Relaxed structures from a DFT study of Be on Ga's site at the Ga core of the perfect 60° dislocation in GaAs (F-43m)

They can include metastable forms and reference structures, such as a clean host or a free molecule. Learned potentials proposed many of the starting structures, and made any amorphous part.

The defect in the dipole's cell (As288BeGa287, charge -1), relaxed in r2SCAN:
576
Lattice="18.9511 -19.7375 -0.8986 22.6495 19.7375 0.508 0 0 16.0337" pbc="T T T"
As 24.827 -0.428 -0.229
As 23.017 -3.706 0.012
Ga 18.334 -2.882 -0.002
Ga 25.322 -2.863 0.014
Ga 23.18 -6.169 0.141
As 16.099 -3.759 0.086
As 20.641 -16.86 0.211
Ga 23.021 -16.027 0.207
As 23.188 -13.559 0.237
As 25.607 -10.272 0.231
Ga 20.924 -9.454 0.223
As 20.873 -6.993 0.163
As 27.96 -6.914 0.206
Ga 16.262 -6.202 0.224
As 30.341 -3.423 0.186
Ga 16.102 -16.041 0.269
As 16.27 -13.585 0.328
Ga 25.552 -12.765 0.252
Ga 18.571 -12.745 0.267
As 18.621 -10.288 0.268
Ga 27.953 -9.433 0.27
Ga 30.301 -5.977 0.271
Ga 14.054 -9.498 0.388
As 14.007 -7.071 0.39
Ga 11.645 -3.023 0.415
As 11.139 -0.647 0.381
As 11.774 -10.317 0.513
Ga 32.885 -2.709 0.494
Ga 9.475 -6.376 0.622
As 7.164 -7.058 0.726
As 9.471 -3.992 0.745
As 40.425 -0.435 0.665
As 33.492 -0.295 0.746
Ga 35.902 0.456 0.697
As 36.443 2.876 0.842
Ga 5.171 -2.86 0.877
Ga 1.195 0.441 1.049
Be 32.125 3.969 1.029
Ga 34.383 7.007 0.965
As 5.708 -0.442 1.074
Ga 8.133 0.329 1.068
As 8.821 2.743 1.139
As 30.06 3.187 1.14
As 32.128 6.177 1.061
Ga 27.578 7.064 1.238
Ga 29.824 10.269 1.165
Ga 11.357 3.452 1.266
As 11.315 6.005 1.251
Ga 13.651 6.927 1.327
As 13.658 9.45 1.275
As 27.528 9.488 1.258
Ga 16.003 10.277 1.349
Ga 25.335 13.586 1.341
Ga 25.456 3.74 1.414
As 18.407 6.154 1.408
As 25.321 6.186 1.354
Ga 20.715 6.982 1.404
As 20.671 9.444 1.377
Ga 22.978 10.279 1.352
As 23.03 12.736 1.381
As 16.064 12.766 1.355
Ga 18.426 13.561 1.398
As 25.504 16.039 1.421
As 14.447 -0.544 1.547
As 16.254 2.836 1.463
As 23.217 2.862 1.505
Ga 18.557 3.687 1.492
As 18.623 16.024 1.459
Ga 20.997 16.865 1.467
Ga 16.676 0.386 1.669
Ga 23.624 0.423 1.732
As 21.366 -0.439 1.75
As 28.293 -0.332 1.769
As 19.52 -3.717 2.025
Ga 21.795 -2.88 1.986
Ga 30.279 0.962 2.044
As 26.61 -3.645 2.061
Ga 14.931 -2.932 2.072
Ga 28.955 -2.744 2.115
Ga 19.528 -16.025 2.223
Ga 22.036 -12.735 2.242
As 22.092 -10.268 2.229
Ga 24.422 -9.45 2.225
As 17.419 -7.016 2.228
As 24.391 -6.973 2.161
Ga 19.696 -6.172 2.159
Ga 26.718 -6.126 2.185
As 17.192 -16.882 2.258
As 19.707 -13.566 2.263
Ga 15.167 -12.736 2.345
As 29.119 -10.313 2.294
Ga 17.477 -9.464 2.276
As 31.477 -6.878 2.307
As 15.196 -10.3 2.375
Ga 12.868 -6.272 2.411
As 12.75 -3.857 2.398
Ga 10.636 -9.532 2.535
Ga 33.856 -6.11 2.454
As 34.017 -3.626 2.503
As 10.613 -7.131 2.598
Ga 36.454 -2.854 2.57
As 36.968 -0.426 2.687
Ga 39.347 0.422 2.678
Ga 6.078 -6.214 2.754
Ga 8.461 -3.099 2.792
Ga 32.572 0.793 2.79
As 6.159 -3.781 2.856
As 33.092 3.166 2.851
Ga 35.398 3.779 2.86
As 35.533 6.205 2.937
As 2.27 -0.416 3.047
Ga 31.03 7.077 3.035
As 9.047 -0.73 3.095
Ga 4.647 0.434 3.077
As 5.203 2.863 3.108
Ga 7.651 3.62 3.138
Ga 28.803 3.89 3.117
As 30.97 9.487 3.138
As 7.759 6.113 3.162
As 28.734 6.302 3.223
Ga 10.138 6.894 3.234
As 12.668 2.706 3.309
As 24.117 9.454 3.348
Ga 12.488 10.328 3.258
Ga 26.401 10.3 3.276
As 26.428 12.737 3.328
Ga 13.148 0.235 3.43
As 26.623 2.922 3.416
Ga 14.989 3.638 3.424
As 14.879 6.125 3.355
As 21.887 6.16 3.413
Ga 17.208 6.969 3.398
Ga 24.169 7.004 3.36
As 17.18 9.447 3.362
Ga 19.511 10.265 3.381
As 19.573 12.731 3.399
Ga 21.903 13.564 3.395
Ga 24.434 16.888 3.441
As 19.769 2.86 3.522
Ga 22.045 3.704 3.493
As 22.098 16.022 3.461
As 17.901 -0.445 3.721
Ga 20.161 0.412 3.713
Ga 27.053 0.507 3.717
As 24.83 -0.427 3.779
As 23.018 -3.705 4.02
Ga 18.336 -2.88 4.007
Ga 25.324 -2.863 4.02
Ga 23.18 -6.169 4.149
As 16.1 -3.755 4.094
As 20.641 -16.86 4.219
Ga 23.021 -16.027 4.216
As 23.188 -13.559 4.245
As 25.607 -10.272 4.239
Ga 20.924 -9.454 4.231
As 20.874 -6.992 4.171
As 27.96 -6.913 4.214
Ga 16.266 -6.197 4.232
As 30.341 -3.421 4.193
Ga 16.102 -16.038 4.271
As 16.27 -13.583 4.334
Ga 25.552 -12.764 4.26
Ga 18.573 -12.745 4.274
As 18.621 -10.287 4.275
Ga 27.953 -9.433 4.278
Ga 30.302 -5.977 4.279
Ga 14.065 -9.486 4.394
As 14.011 -7.062 4.398
Ga 11.645 -3.023 4.423
As 11.139 -0.647 4.39
As 11.783 -10.295 4.519
Ga 32.884 -2.711 4.497
Ga 9.475 -6.376 4.629
As 7.165 -7.063 4.731
As 40.425 -0.435 4.673
As 33.502 -0.291 4.737
Ga 35.91 0.453 4.703
As 9.471 -3.992 4.753
As 36.438 2.875 4.837
Ga 5.171 -2.861 4.885
Ga 32.16 3.956 4.959
Ga 34.438 7.033 4.962
As 5.708 -0.442 5.083
Ga 8.133 0.329 5.076
Ga 1.195 0.441 5.057
As 8.821 2.743 5.148
As 29.909 3.121 5.143
As 32.126 6.35 5.058
Ga 27.576 7.066 5.237
Ga 29.824 10.263 5.162
Ga 11.357 3.452 5.275
As 11.315 6.005 5.259
Ga 13.652 6.927 5.335
As 13.658 9.45 5.284
As 27.528 9.488 5.264
Ga 25.335 13.585 5.349
Ga 25.462 3.742 5.413
As 18.407 6.154 5.417
As 25.321 6.187 5.36
Ga 20.715 6.982 5.412
As 20.672 9.444 5.385
Ga 16.003 10.277 5.358
Ga 22.978 10.279 5.359
As 23.03 12.736 5.39
As 16.064 12.766 5.363
Ga 18.426 13.561 5.406
As 25.504 16.038 5.429
As 16.254 2.836 5.472
As 23.222 2.863 5.511
Ga 18.558 3.687 5.5
As 18.623 16.024 5.467
Ga 20.997 16.865 5.476
As 14.447 -0.543 5.555
Ga 16.676 0.387 5.677
Ga 23.626 0.424 5.739
As 21.368 -0.438 5.758
As 28.279 -0.349 5.779
As 19.52 -3.716 6.033
Ga 21.796 -2.879 5.994
As 26.607 -3.651 6.07
Ga 14.932 -2.931 6.08
Ga 28.953 -2.758 6.125
Ga 30.276 0.918 6.063
Ga 19.527 -16.025 6.23
Ga 22.035 -12.735 6.25
As 22.092 -10.269 6.237
Ga 24.422 -9.451 6.233
As 17.42 -7.015 6.236
As 24.389 -6.975 6.169
Ga 19.697 -6.172 6.167
Ga 26.716 -6.13 6.193
As 17.189 -16.881 6.264
As 19.706 -13.565 6.271
As 29.118 -10.313 6.302
Ga 17.48 -9.463 6.285
As 31.477 -6.878 6.315
Ga 15.175 -12.734 6.354
As 15.197 -10.298 6.384
Ga 12.87 -6.269 6.42
As 12.75 -3.855 6.407
Ga 10.64 -9.528 6.546
Ga 33.855 -6.109 6.461
As 34.016 -3.624 6.51
As 10.614 -7.128 6.607
Ga 36.454 -2.855 6.578
As 36.97 -0.427 6.695
Ga 39.35 0.422 6.686
Ga 6.079 -6.217 6.76
Ga 8.462 -3.099 6.8
Ga 32.575 0.739 6.792
As 6.16 -3.783 6.863
Ga 35.455 3.786 6.871
As 33.162 3.096 6.972
As 35.536 6.21 6.95
As 9.047 -0.73 7.103
As 2.269 -0.415 7.056
Ga 4.648 0.434 7.085
As 5.202 2.863 7.117
Ga 7.651 3.62 7.146
Ga 31.005 7.106 7.086
Ga 28.772 3.904 7.166
As 7.759 6.113 7.17
As 28.722 6.311 7.233
Ga 10.138 6.893 7.242
As 30.966 9.51 7.153
As 12.668 2.706 7.318
Ga 12.488 10.328 7.266
Ga 26.401 10.3 7.284
As 26.428 12.737 7.336
Ga 13.148 0.235 7.438
As 26.605 2.917 7.431
Ga 14.989 3.638 7.433
As 14.879 6.125 7.364
As 21.887 6.16 7.421
Ga 17.208 6.969 7.407
Ga 24.169 7.004 7.368
As 17.18 9.447 7.371
As 24.117 9.454 7.356
Ga 19.512 10.265 7.39
As 19.573 12.731 7.408
Ga 21.904 13.564 7.404
Ga 24.434 16.888 7.449
As 19.771 2.86 7.529
Ga 22.047 3.704 7.5
As 22.098 16.023 7.47
As 17.901 -0.445 7.729
Ga 20.162 0.412 7.721
Ga 27.051 0.502 7.732
As 24.828 -0.429 7.788
As 23.017 -3.706 8.029
Ga 18.336 -2.88 8.015
Ga 25.323 -2.865 8.03
As 16.1 -3.755 8.102
As 20.637 -16.86 8.228
Ga 23.019 -16.027 8.224
As 25.606 -10.273 8.248
Ga 20.925 -9.453 8.24
As 20.874 -6.992 8.18
As 27.959 -6.915 8.223
Ga 16.267 -6.197 8.24
Ga 23.18 -6.17 8.158
As 30.339 -3.427 8.204
Ga 16.115 -16.038 8.286
As 16.272 -13.583 8.345
As 23.187 -13.559 8.254
Ga 25.551 -12.765 8.269
Ga 18.575 -12.744 8.284
As 18.622 -10.287 8.284
Ga 27.953 -9.435 8.287
Ga 30.302 -5.981 8.288
Ga 14.067 -9.485 8.404
As 14.012 -7.061 8.407
Ga 11.645 -3.022 8.432
As 11.139 -0.646 8.398
As 11.784 -10.292 8.529
Ga 32.882 -2.725 8.512
Ga 9.476 -6.375 8.639
As 7.164 -7.056 8.743
As 40.425 -0.434 8.682
Ga 35.913 0.448 8.712
As 9.472 -3.991 8.762
As 33.502 -0.306 8.756
Ga 5.172 -2.863 8.894
As 36.454 2.87 8.858
Ga 32.141 3.969 9.025
Ga 34.444 7.037 8.979
As 5.708 -0.444 9.091
Ga 8.133 0.328 9.085
Ga 1.195 0.441 9.066
As 32.13 6.358 9.077
As 8.821 2.743 9.156
As 29.903 3.114 9.161
Ga 29.819 10.273 9.181
Ga 11.357 3.452 9.283
As 11.315 6.005 9.267
Ga 13.652 6.928 9.344
Ga 27.57 7.071 9.256
As 13.657 9.45 9.292
As 27.525 9.492 9.274
Ga 25.453 3.741 9.431
As 18.408 6.154 9.425
As 25.318 6.187 9.37
Ga 20.716 6.981 9.421
As 20.672 9.443 9.394
Ga 16.003 10.278 9.366
Ga 22.979 10.278 9.369
As 23.03 12.736 9.398
As 16.063 12.768 9.371
Ga 18.426 13.562 9.415
Ga 25.336 13.585 9.357
As 25.505 16.038 9.437
As 16.255 2.836 9.48
As 23.215 2.862 9.522
Ga 18.559 3.687 9.509
As 18.622 16.025 9.476
Ga 20.997 16.866 9.484
As 14.447 -0.544 9.563
Ga 16.676 0.387 9.686
Ga 23.624 0.423 9.75
As 21.366 -0.439 9.767
As 28.279 -0.351 9.792
As 19.52 -3.716 10.042
Ga 21.795 -2.88 10.003
As 26.606 -3.652 10.079
Ga 14.932 -2.931 10.089
Ga 28.952 -2.761 10.138
Ga 30.276 0.912 10.09
Ga 19.526 -16.025 10.242
As 22.091 -10.269 10.246
Ga 24.421 -9.452 10.242
As 17.42 -7.016 10.245
As 24.389 -6.975 10.178
Ga 19.697 -6.172 10.176
Ga 26.716 -6.131 10.203
As 17.188 -16.881 10.283
As 19.706 -13.566 10.281
Ga 22.035 -12.736 10.259
As 29.118 -10.314 10.311
Ga 17.48 -9.463 10.294
As 31.477 -6.879 10.325
Ga 15.175 -12.734 10.365
As 15.197 -10.298 10.394
Ga 12.87 -6.269 10.43
As 12.75 -3.855 10.416
Ga 33.855 -6.11 10.472
As 34.015 -3.625 10.527
Ga 10.64 -9.528 10.559
As 10.614 -7.128 10.616
Ga 36.453 -2.855 10.588
As 36.967 -0.426 10.708
Ga 39.348 0.422 10.696
Ga 6.079 -6.217 10.775
Ga 8.462 -3.099 10.809
Ga 32.579 0.743 10.809
As 6.16 -3.783 10.873
Ga 35.455 3.786 10.886
As 33.163 3.098 11.014
As 35.536 6.21 10.965
As 9.047 -0.73 11.112
As 2.27 -0.416 11.064
Ga 4.648 0.434 11.093
As 5.202 2.863 11.124
Ga 31.004 7.106 11.113
Ga 7.651 3.62 11.155
Ga 28.772 3.903 11.192
As 7.759 6.113 11.179
As 28.721 6.31 11.244
As 30.966 9.51 11.165
As 12.668 2.706 11.326
Ga 10.138 6.893 11.251
Ga 12.488 10.327 11.275
Ga 26.4 10.301 11.297
As 26.428 12.738 11.346
Ga 13.148 0.235 11.447
As 26.604 2.916 11.442
Ga 14.989 3.638 11.441
As 14.879 6.125 11.372
As 21.887 6.16 11.43
Ga 17.208 6.969 11.415
Ga 24.168 7.003 11.381
As 17.18 9.447 11.379
As 24.117 9.453 11.366
Ga 19.512 10.265 11.398
As 19.573 12.73 11.415
Ga 21.904 13.564 11.412
As 19.771 2.859 11.54
Ga 22.048 3.703 11.514
As 22.098 16.022 11.477
Ga 24.434 16.888 11.457
As 17.9 -0.445 11.738
Ga 20.161 0.412 11.73
Ga 27.051 0.5 11.747
As 24.827 -0.429 11.797
As 23.016 -3.707 12.037
Ga 18.335 -2.88 12.024
Ga 25.322 -2.865 12.04
As 16.1 -3.756 12.111
As 20.641 -16.861 12.236
Ga 23.021 -16.027 12.232
Ga 20.923 -9.454 12.248
As 20.873 -6.993 12.189
As 27.959 -6.915 12.232
Ga 16.265 -6.197 12.249
Ga 23.179 -6.17 12.167
As 30.34 -3.425 12.215
Ga 16.1 -16.039 12.302
As 23.188 -13.559 12.262
Ga 25.552 -12.765 12.277
Ga 18.572 -12.745 12.293
As 18.62 -10.288 12.294
As 25.607 -10.273 12.256
Ga 27.953 -9.434 12.296
Ga 30.302 -5.98 12.298
As 16.269 -13.584 12.357
Ga 14.064 -9.487 12.414
As 14.011 -7.063 12.416
Ga 11.645 -3.023 12.441
As 11.139 -0.647 12.407
As 11.783 -10.296 12.54
Ga 32.883 -2.713 12.527
Ga 9.475 -6.376 12.649
As 40.425 -0.435 12.691
Ga 35.906 0.454 12.724
As 7.165 -7.063 12.755
As 9.471 -3.992 12.771
As 33.495 -0.292 12.782
Ga 5.171 -2.861 12.902
As 36.434 2.875 12.883
Ga 34.438 7.032 12.998
As 5.708 -0.443 13.099
Ga 8.133 0.329 13.094
Ga 1.195 0.441 13.074
Ga 32.154 3.957 13.09
As 32.126 6.351 13.096
As 8.821 2.743 13.164
As 29.906 3.113 13.176
Ga 29.824 10.262 13.201
Ga 11.357 3.452 13.291
As 11.315 6.005 13.276
Ga 27.573 7.068 13.273
As 13.658 9.45 13.301
As 27.526 9.49 13.285
As 18.407 6.154 13.433
As 25.32 6.186 13.381
Ga 13.652 6.927 13.352
Ga 20.715 6.982 13.43
As 20.672 9.444 13.402
Ga 16.003 10.277 13.374
Ga 22.978 10.279 13.378
As 23.03 12.736 13.406
As 16.065 12.765 13.38
Ga 18.426 13.561 13.423
Ga 25.335 13.585 13.367
As 25.504 16.038 13.446
As 16.254 2.836 13.488
As 23.223 2.863 13.534
Ga 18.558 3.687 13.518
Ga 25.466 3.74 13.45
As 18.623 16.024 13.485
Ga 20.997 16.865 13.492
As 14.447 -0.544 13.572
Ga 16.676 0.386 13.694
As 21.366 -0.439 13.776
As 28.28 -0.348 13.802
Ga 23.624 0.423 13.759
Ga 21.795 -2.88 14.011
As 19.519 -3.717 14.05
As 26.606 -3.651 14.088
Ga 14.931 -2.932 14.098
Ga 28.95 -2.757 14.145
Ga 30.283 0.911 14.108
Ga 19.528 -16.025 14.248
Ga 24.421 -9.452 14.25
As 24.389 -6.975 14.187
Ga 19.696 -6.173 14.185
Ga 26.716 -6.13 14.211
As 17.193 -16.883 14.287
As 19.706 -13.566 14.289
Ga 22.035 -12.736 14.267
As 22.091 -10.269 14.255
As 29.118 -10.314 14.319
Ga 17.477 -9.465 14.303
As 17.419 -7.017 14.254
As 31.477 -6.879 14.333
Ga 15.165 -12.739 14.375
As 15.195 -10.302 14.403
Ga 12.868 -6.271 14.439
As 12.75 -3.857 14.424
Ga 33.856 -6.111 14.48
As 34.018 -3.627 14.533
Ga 10.637 -9.532 14.571
As 10.613 -7.131 14.625
Ga 36.454 -2.854 14.596
As 36.966 -0.426 14.716
Ga 39.347 0.422 14.704
Ga 6.078 -6.215 14.781
Ga 8.461 -3.099 14.817
Ga 32.59 0.807 14.834
As 6.16 -3.781 14.881
Ga 35.39 3.777 14.905
As 35.53 6.203 14.981
As 9.047 -0.73 15.12
As 2.269 -0.416 15.072
Ga 4.647 0.435 15.102
As 5.203 2.863 15.133
As 33.091 3.162 15.144
Ga 7.651 3.62 15.163
Ga 28.806 3.889 15.239
As 7.759 6.113 15.187
Ga 31.027 7.077 15.165
As 30.971 9.488 15.18
As 12.668 2.706 15.334
As 28.728 6.303 15.251
Ga 10.138 6.893 15.259
Ga 12.488 10.327 15.284
Ga 26.401 10.3 15.306
Ga 14.989 3.638 15.449
As 14.879 6.125 15.38
As 21.886 6.16 15.439
Ga 17.208 6.969 15.424
Ga 24.169 7.003 15.389
As 17.18 9.447 15.387
As 24.116 9.454 15.374
Ga 19.511 10.265 15.406
As 19.573 12.731 15.424
As 26.428 12.737 15.354
Ga 21.903 13.564 15.42
Ga 13.149 0.235 15.455
As 19.769 2.859 15.547
As 26.624 2.919 15.46
Ga 22.046 3.703 15.52
As 22.098 16.022 15.486
Ga 24.434 16.888 15.466
As 17.9 -0.446 15.746
Ga 20.16 0.411 15.739
Ga 27.05 0.503 15.755
